BaYGe4N7 (P6_3mc, #186) by r2SCAN -> K_0 157 GPa